[optB88-vdW//rev-vdW-DF2] the reaction RuCl4* + H* → RuCl3* + HCl* on Ru/Si-terminated CsCl-type RuSi(110) precovered with 12.3 H per nm², 0.97 nm² cell (remark: the same calculation in rev-vdW-DF2 missed its lab check on clean surfaces' barriers; the surface itself rearranges; the layer rearranges into a higher form than its reference, and a lower one may exist): activation barrier from the separately adsorbed reactants = 0.78 eV
[optB88-vdW//rev-vdW-DF2] reaction Rh(acac)(cod)* + O* → Rh(cod)* + CH3C(O)2CHC(CH3)O* on Rh(111) precovered with 5.1 O per nm², 1.57 nm² cell, acac: acetylacetonate, cod: 1,5-cyclooctadiene (remark: the same calculation in rev-vdW-DF2 missed its lab check on clean surfaces' barriers; the barrier may be far too high, as the path may not begin at the reactant's lowest pose; the barrier may be too low, as DFT didn't follow the whole path; DFT didn't follow the whole path): activation barrier from the separately adsorbed reactants = 1.57 eV
[RPBE//rev-vdW-DF2] elementary step Al(N(CH3)2)3* + RuCl2(CO)3* → Al(N(CH3)2)3Cl* + RuCl(CO)3* on RuAl(110) with mixed Al/Ru termination (remark: the saddle is only one stage's, and another may be higher; a much lower path may exist; DFT didn't follow the whole path): activation barrier from the separately adsorbed reactants = 2.98 eV
[r2SCAN+rVV10//rev-vdW-DF2] elementary step Si2H6(ads) + F(ads) → SiH3SiH2(ads) + HF(ads) on Si-terminated Mo3Si(110) at a precoverage of 14.8 F nm⁻², simulation cell of 1.35 nm² in the surface plane (remark: the same calculation in rev-vdW-DF2 missed its lab check on clean surfaces' barriers; the surface itself rearranges; the layer rearranges into a lower form than its reference; it may split as it lands; the layer has a lower arrangement that the search missed; the barrier may be too high, as the path starts above the reactants' lowest state; the layer rearranges into a higher form than its reference, and a lower one may exist; may include a further rebuilding of the surface): activation barrier from the separately adsorbed reactants = 2.13 eV
[rev-vdW-DF2] reaction TaCp2* + H* → Ta(Cp)* + CpH* on N-terminated ε-TaN(10-11) (remark: this method missed its lab check; the barrier may be far too high, as the path may not begin at the reactant's lowest pose): activation barrier from the separately adsorbed reactants = 3.30 eV
[optB88-vdW//rev-vdW-DF2] cyclo[CH(O)CHCH2CH2CHCH]_ad + O_ad → cyclo[CH(O)CHCHCH2CHCH]_ad + OH_ad on the (100) surface of Ir (remark: the same calculation in rev-vdW-DF2 missed its lab check): activation barrier from the separately adsorbed reactants = 1.18 eV
[r2SCAN+rVV10//rev-vdW-DF2] reaction Mo(NH2)Cp2* + H* → Mo(NH2)(Cp)* + CpH* on Mo/N-terminated β-Mo2N(001) (remark: the same calculation in rev-vdW-DF2 missed its lab check; an adsorbate's ring lies on the surface, and has nearly left its metal; only an estimate, as no saddle converged): activation barrier from the separately adsorbed reactants = 1.92 eV
[optB88-vdW//rev-vdW-DF2] reaction Ru(acac)2(CO)2* + O* → Ru(acac)2(CO)* + CO2* on Ru(10-15), acac: acetylacetonate (remark: the same calculation in rev-vdW-DF2 missed its lab check; a lower path, on which other bonds change too, may exist; the barrier may be far too high, as the path may not begin at the reactant's lowest pose; only an estimate, as no saddle converged): activation barrier from the separately adsorbed reactants = 1.74 eV
[optB88-vdW//rev-vdW-DF2] the reaction IrCl(CO)3* + Si* → Ir(CO)3* + SiCl* on Si-terminated IrSi(011) (axes b < a < c) precovered with 7.6 Si per nm², 1.57 nm² cell (remark: the same calculation in rev-vdW-DF2 missed its lab check on clean surfaces' barriers; an adsorbed state may be short-lived; it may split as it lands; the path may rise further; only an estimate, as no saddle converged): activation barrier from the separately adsorbed reactants = 0.86 eV
[rev-vdW-DF2] ALD surface step Ni(CH2CHCH2)2* + H* → Ni(CH2CHCH2)* + CH3CHCH2* on the Ni-terminated δ-Ni2Si(100) slab (b < a < c convention) (remark: this method missed its lab check; the barrier may be far too high, as the path may not begin at the reactant's lowest pose): activation barrier from the separately adsorbed reactants = 0.81 eV
[RPBE//rev-vdW-DF2] reaction Mo((CH3)3CN)2Cl2* + Si* → Mo((CH3)3CN)2Cl* + SiCl* on Mo(110) precovered with 11.4 Si per nm², simulation cell of 1.75 nm² in the surface plane (remark: the surface itself rearranges; an adsorbed state may be short-lived): activation barrier from the separately adsorbed reactants = 0.51 eV
[RPBE//rev-vdW-DF2] elementary step Si2H6* + Cl* → SiH3SiH2* + HCl* on Si/Ti-terminated Ti5Si3(0001) (remark: the program warned about an electronic state; a much lower path may exist): activation barrier from the separately adsorbed reactants = 3.14 eV
[r2SCAN+rVV10//rev-vdW-DF2] the reaction H2O* + I* → HI* + OH* on Si-terminated HfSi(210) (axes b < c < a) (remark: the same calculation in rev-vdW-DF2 missed its lab check; a lower minimum lies just before the saddle): activation barrier from the separately adsorbed reactants = 1.13 eV
[rev-vdW-DF2] MoCl5* + SiH3* → MoCl4* + SiH3Cl* on the Mo/Si-terminated tetragonal MoSi2(110) surface (remark: this method missed its lab check): activation barrier from the separately adsorbed reactants = 0.59 eV
[rev-vdW-DF2] the reaction NH* + O* → OH* + N* on Si-terminated CoSi2(111) precovered with 9.9 N per nm², 1.12 nm² cell (remark: this method missed its lab check on clean surfaces' barriers; the surface itself rearranges; the layer rearranges into a higher form than its reference, and a lower one may exist; an adsorbed state may be short-lived; the program warned about an electronic state; may include a further rebuilding of the surface; a lower minimum lies just before the saddle): activation barrier from the separately adsorbed reactants = 0.10 eV
[optB88-vdW//rev-vdW-DF2] elementary step HfNF2* + H* → HfNF* + HF* on Hf/N-terminated HfN(100) (remark: the same calculation in rev-vdW-DF2 missed its lab check; freeing the products takes more than this barrier; the path's real top is probably higher; a lower minimum lies just before the saddle; only an estimate, as no saddle converged; a reactant or product has no intact minimum): activation barrier from the separately adsorbed reactants = 2.72 eV
[RPBE//rev-vdW-DF2] the reaction AlH3Br* + ZrBr3* → ZrHBr3* + AlH2Br* on Al-terminated D023-ZrAl3(110): activation barrier from the separately adsorbed reactants = 0.17 eV
[optB88-vdW//rev-vdW-DF2] the reaction cyclo[CH(O)CH2CH2CHCHCH2CH2CH]* + O* → cyclo[C(O)CH2CH2CHCHCH2CH2CH]* + OH* on Pt(111) (remark: the same calculation in rev-vdW-DF2 missed its lab check): activation barrier from the separately adsorbed reactants = 1.46 eV
[RPBE//rev-vdW-DF2] surface reaction HCl* + O* → OH* + Cl* on the Ni(111) surface (remark: the path may rise further; only an estimate, as no saddle converged): activation barrier from the separately adsorbed reactants = 0.03 eV
[r2SCAN+rVV10//rev-vdW-DF2] reaction Sc(Me-amd)Cp2* + H* → Sc(Me-amd)(Cp)* + CpH* on Sc/Si-terminated ScSi(010) (axes c < a < b), Me-amd: N,N'-dimethylacetamidinate (remark: the same calculation in rev-vdW-DF2 missed its lab check; an adsorbate's ring lies on the surface, and has nearly left its metal; the path may rise further; only an estimate, as no saddle converged): activation barrier from the separately adsorbed reactants = 2.27 eV
[r2SCAN+rVV10//rev-vdW-DF2] elementary step TaF5(ads) + H(ads) → TaF4(ads) + HF(ads) on Al-terminated Al3Ta(110) at a precoverage of 17.2 H nm⁻², simulation cell of 1.4 nm² in the surface plane (remark: the same calculation in rev-vdW-DF2 missed its lab check on clean surfaces' barriers; the surface itself rearranges; the barrier may be too high, as the path starts above the reactants' lowest state; the layer rearranges into a higher form than its reference, and a lower one may exist; the search may have missed a lower arrangement of the layer; may include a further rebuilding of the surface; only an estimate, as no saddle converged): activation barrier from the separately adsorbed reactants = 4.49 eV
[r2SCAN+rVV10//rev-vdW-DF2] reaction Cu(P(CH3)3)(Cp)* + H* → Cu(P(CH3)3)* + CpH* on Al/Cu-terminated θ-CuAl2(101) (remark: the same calculation in rev-vdW-DF2 missed its lab check; a bond is so stretched that an adsorbate may be little more than its pieces; only an estimate, as no saddle converged): activation barrier from the separately adsorbed reactants = 0.81 eV
[RPBE//rev-vdW-DF2] reaction Ni(CH2CHCH2)(Cp)* + H* → Ni(Cp)* + CH3CHCH2* on Si-terminated NiSi2(111) precovered with 5.2 H per nm², simulation cell of 1.15 nm² in the surface plane (remark: the barrier may be too high, as the path starts above the reactants' lowest state; a lower path, on which other bonds change too, may exist; the path may rise further; only an estimate, as no saddle converged): activation barrier from the separately adsorbed reactants = 1.74 eV
[r2SCAN+rVV10//rev-vdW-DF2] the reaction Al(N(CH3)2)2* + CuCl* → Al(N(CH3)2)2Cl* + Cu* on Al/Cu-terminated η2-CuAl(001) (axes b < c < a) (remark: the same calculation in rev-vdW-DF2 missed its lab check): activation barrier from the separately adsorbed reactants = 1.18 eV